| Compound | Case | Functional | Remark | Result |
|---|---|---|---|---|
| a free-standing (101) film of 8 cation layers cut from polar orthorhombic (Pca21) ZrO2 | polar axis c, with 4 H2O taken up on each face per 37 Å² cell | r2SCAN+rVV10 | this method missed its lab check; includes the effect of the field from its faces' net charge; it may have no barrier to the lower form; only metastable | energy change from the bare film (per H2O taken up, negative if favorable) -1.423 eV |
| free-standing (011)-oriented film of polar orthorhombic HfO2 (Pmn21, 5 cation layers thick) | Miller indices based on a 3.4 × 5.1 × 3.8 Å unit cell, F⁻ adsorption on the positive face and F-for-O substitution on the negative face, 1 of each per 43 Å² surface cell | r2SCAN on r2SCAN+rVV10 geometries | not checked against measurements; includes the effect of the field from its faces' net charge; it may have no barrier to the lower form; rough, as the bare film leaves this phase; only metastable | energy change from the bare film (per pair of charges put on the faces, taking up HF and giving off H2O, negative if favorable) -0.463 eV |
| unsupported (001) nanosheet comprising 6 cationic layers of orthorhombic Pca21-Hf0.5Zr0.5O2 | P ∥ c, alt. Hf/Zr planes, F⁻ ads. on (+) face, H⁺ ads. on (−) face, 1 each per 26 Å² | r2SCAN+rVV10 | not checked against measurements; rough, as the bare film leaves this phase | energy change from the bare film (per pair of charges put on the faces, taking up HF, negative if favorable) -1.738 eV |
| a free-standing (0001) film of 4 cation layers cut from wurtzite (P63mc) ZnO | 2×2 cell, with 1 × (O²⁻ added on the positive face and O²⁻ taken off on the negative face) per 36 Å² cell | LDA on r2SCAN+rVV10 geometries | not checked against measurements; rough, as the bare film leaves this phase | energy change from the bare film (per pair of charges put on the faces, negative if favorable) 2.357 eV |